Calculated properties

[r2SCAN+rVV10] Si-for-Zn substitution at the (213̄0) 180° domain wall of wurtzite-structure ZnO, IDB* with kinks 2.5 u.c. apart, migration step = shift of the existing kinks, q = +2, A_wall = 89 Å² per defect (remark: not checked against measurements; uncorrected for its images' field, which can attract the wall): binding energy to the wall (positive if they attract) = 0.185 eV, size of its energy difference between the two domains = 0.000 eV
[transition-state theory on rev-vdW-DF2//r2SCAN+rVV10] bare Mo(110), reaction [O]* + Mo(CO)6 → [O]Mo(CO)5* + CO at a full inhibitor layer of CF3COOH (bound by CF3COOH → C2OF3* + O* + ½ H2; 3.9 per nm²), 1.54 nm² cell, gas at 10 Pa (remark: not checked against measurements; with estimated vibrations): log10 of the net rate per site in s⁻¹, ignoring competing reactions (150 °C) = -24.1, log10 of the net rate per site in s⁻¹, ignoring competing reactions (250 °C) = -20.2, log10 of the net rate per site in s⁻¹, ignoring competing reactions (350 °C) = -17.5
[ωB97X-D3(BJ)] gaseous Ru(CO)3(NCMe), name: (acetonitrile)tricarbonylruthenium: Hirshfeld charge on the Ru atom = 0.13 e, least positive Hirshfeld charge on one carbonyl ligand = -0.12 e, most positive Hirshfeld charge on one carbonyl ligand = -0.09 e, Hirshfeld charge on the acetonitrile ligand = 0.20 e
[r2SCAN+rVV10] Ru(0001) with one hcp-bound O atom per four top-layer Ru atoms (2×2 periodicity), surface Ru atom (bonded to 9 Ru, and to C of the adsorbate; 1.1 Å below the adsorbate-free surface's top heavy atom) beside reacted COS (split into CO (on Ru) and S (on Ru)), at a coverage of 0.99/nm² (remark: other products may be lower): shortest bond length Ru-Ru = 2.64 Å, longest bond length Ru-Ru = 2.73 Å, bond length Ru-C (to the adsorbate) = 1.89 Å
[r2SCAN + T-matrix and Boltzmann transport] zincblende GaSb, tin on the gallium site, net charge +1 per defect, number density 1 x 10^20/cm^3, scattering by free charge carriers excluded (remark: this method missed its lab check on dopants that give free carriers; the defect's scattering is probably a little low): mean phonon-defect scattering rate (0.5 THz) = 0.015 ns⁻¹, mean phonon-defect scattering rate (1 THz) = 0.47 ns⁻¹, mean phonon-defect scattering rate (1.5 THz) = 12 ns⁻¹, mean phonon-defect scattering rate (2 THz) = 15 ns⁻¹, mean phonon-defect scattering rate (3 THz) = 1.5 ns⁻¹
[r²SCAN] low-density non-crystalline InGaZnO₄ (mass density 5.53 g/cm³), O atom (bonded to 1 In and 2 Ga at 1.82 to 2.20 Å), quenched sample no. 1, free of defects (remark: such values missed their lab check; a learned potential made the glass): quadrupole coupling C_Q of ¹⁷O = 6.33 MHz, field-gradient asymmetry η = 0.73
[LAK on r2SCAN geometries] amorphous phase of In-Ga-Zn-O with 3:2:1 cation stoichiometry, O atom (bonded to 3 Ga; 2.23 Å from the defect) at an O vacancy holding one H (charge -1; as H on metal; the missing O was bonded to 2 In and 2 Ga; nearest metals Ga at 2.0 Å, In at 2.1 Å, In at 2.2 Å, Ga at 2.2 Å and In at 3.5 Å) (remark: such values missed their lab check; a learned potential made the glass; metals trap two of the electrons, and in HSE06 such forms are almost never as stable as charge +1): quadrupole coupling C_Q of ¹⁷O = 5.17 MHz
[HSE] cubic BAs, antisite arsenic on the boron sublattice adjacent to interstitial hydrogen, lowest formation energy configuration for each q (remark: not checked against measurements): transition level above valence band (+1/0) = 1.56 eV, pressure coefficient of the transition level's height above the valence band (+1/0) = -4 meV/GPa, pressure coefficient of the transition level's depth below the conduction band (+1/0) = -3 meV/GPa
[rev-vdW-DF2//r2SCAN+rVV10] rearranged form of amorphous SiO2 with OH, after replacing 2.8 OH per nm² by Cl, reaction OH(surface) + 1/2 Cl2(g) → Cl(surface) + 1/2 O2(g) + 1/2 H2(g), 1.45 nm² cell (remark: not checked against measurements; a rebuilt layer, which a real surface needn't reach; one patch of a glass that a learned potential made): mean reaction energy (from zero up to this coverage) = 1.75 eV
[HSE] a Ga dangling bond (backed by three N) near the interface of SiO2 on the polar faces of Al0.25Ga0.75N, 0.5 Å into the Al0.25Ga0.75N from interface 1, the metal face, (0001), of Al0.25Ga0.75N against SiO2 (remark: one site in one model; this method failed its lab check on Si and SiC): transition level above valence band of Al0.25Ga0.75N (+1/0) = 3.16 eV, transition level below conduction band of Al0.25Ga0.75N (+1/0) = 0.56 eV, transition level above valence band of amorphous SiO2 (+1/0) = 4.14 eV, transition level below conduction band of amorphous SiO2 (+1/0) = 3.33 eV, transition level above valence band of Al0.25Ga0.75N (0/-1) = 3.67 eV, transition level below conduction band of Al0.25Ga0.75N (0/-1) = 0.05 eV
[r²SCAN] wz-AlN:Ca,Zr with 16.7% Ca and 16.7% Zr as percentages of all cation sites, (0001) film, biaxial strain ε = +2%, one quasi-random cation arrangement in an Al₃₂Ca₈Zr₈N₄₈ cell (remark: the same calculation in r2SCAN+rVV10 missed its lab check): electromechanical coupling kt² = 16.2 %
[r2SCAN-D4//ωB97X-D3(BJ)] gaseous Mo(NMe2)3, name: tris(dimethylamido)molybdenum (remark: not checked against measurements): vertical electron affinity = 0.08 eV, adiabatic electron affinity = 0.20 eV, anion vertical detachment energy = 0.17 eV
[r2SCAN+SOC] C14 WBe₂ (space group No. 194), relaxed using the r2SCAN functional: ballistic conductance per area (across the (0001) plane) = 0.400 ×10¹⁵ S/m², ballistic conductance per area (across the (10-10) plane) = 0.299 ×10¹⁵ S/m², ballistic conductance per area (across the (11-20) plane) = 0.306 ×10¹⁵ S/m², ballistic conductance per area (across the (10-11) plane) = 0.326 ×10¹⁵ S/m²
[r2SCAN+rVV10] clean W(110), Cl atom (bonded to 3 W of the surface) of the adsorbed product of the step MoO2Cl2 → MoO2Cl* + Cl*, at a coverage of 0.88/nm² (remark: the product may have lower forms): shortest bond length Cl-W (to the surface) = 2.47 Å, longest bond length Cl-W (to the surface) = 2.59 Å, height above the adsorbate-free surface's top heavy atom = 1.9 Å
[ωB97M-V//ωB97X-D3(BJ)] the gas-phase dissociation Pd(PMe3)⁺ → Pd⁺ + PMe3 (remark: not checked against measurements; unsure, as CCSD(T) disagrees): dissociation energy at 0 K = 3.43 eV
[r2SCAN+rVV10//rev-vdW-DF2] reaction Ta(N(CH3)2)3(NH2)* → Ta(N(CH3)2)3(NH)* + H* on N-terminated ε-TaN(10-11) (remark: the same calculation in rev-vdW-DF2 missed its lab check): activation barrier from the adsorbed reactant = 0.87 eV